Calculated properties

strontium orthogermanate (I4/mmm, tetragonal)
functional: hybrid DFT (HSE06)
calculated E_g (direct): 4.951 eV

SrNb2Au2 (I4/mmm, tetragonal)
functional: r2SCAN+SOC
formation enthalpy: -0.10 eV per atom

Bi3SbO2Se4 (Cm, monoclinic)
functional: r2SCAN+D3(BJ)-ATM
average electronic part of the relative permittivity: 11.91
zero-frequency electronic refractive index (directional average): 3.452

Al3PAs2 (I-4m2, tetragonal)
functional: GFN1-xTB (tight binding)
remark: without LO-TO splitting
ω_max(Γ): 401 1/cm